Simulation summary

1. Ga3AlP2As2 (Fmm2), +5.4% shear strain between [010] and [001]: hybrid DFT (HSE06) calculated lowest direct bandgap 1.896 eV